First-principles data

crystal & space group & system & theory & remark & result \\
\hline
4H-silicon carbide & P6$_{3}$mc, no. 186 & silicon–aluminum defect pair (SiC–AlSi), 4H polytype, charge 0, spin 1/2, on the quasi-cubic site of C and the quasi-cubic site of Si, about C3v symmetry, nucleus: C with 4 Si at 1.87 to 1.89 Å, 5.86 Å from the atom with the most spin, mean of 6 alike & r2SCAN on HSE06 geometries & in a test radical the isotropic part was over 25% off the all-electron value & ¹³C Fermi contact term a 2.51 MHz; anisotropic ¹³C HFC A$_{aniso}$ (A∥ = A$_{iso}$ + 2A_aniso) 0.60 MHz \\
carbon (C) & Fd$\bar{3}$m, no. 227 & substitutional vanadium, charge 0, spin 1/2, about D2d symmetry, nucleus: C with 4 C at 1.54 to 1.56 Å, 2.96 Å from the atom with the most spin, mean of 8 alike & DD-PBE0 on HSE06 geometries & - & ¹³C Fermi contact term a 0.30 MHz; anisotropic ¹³C HFC A$_{aniso}$ (A∥ = A$_{iso}$ + 2A_aniso) 0.80 MHz; integrated spin magnetization in the atom's Voronoi volume 0.001 electrons \\